Simulation summary

compound & system & method & distance between the B and Br atoms that become bonded in the reaction [angstrom] & Mayer bond order (MBO) of the B–Br bond created during the reaction \\
\hline
reactant adduct in the vapor-phase ligand-exchange step TiH$_3$Br + BH$_3$ → TiH$_4$ + BH$_2$Br & calculated as a singlet & ωB97X-D3(BJ) & 3.96 & 0.00 \\